DFT results

Al₁₂Ni₇Na₁₀O₃₆ (C2/m); r2SCAN meta-GGA; formation energy: -2.29 eV/atom
ZnHg₂F₆ (Cmce); r2SCAN meta-GGA; formation energy: -1.87 eV/atom
SrNi4Si (Pnma); r2SCAN meta-GGA; formation energy: -0.32 eV/atom
ZnIn2SnO6 (Ibca); r2SCAN+rVV10; formation energy: -1.84 eV/atom